compound; space group; functional; net moment [μB per atom]
In2PtLi; #225; r2SCAN+rVV10; 0.00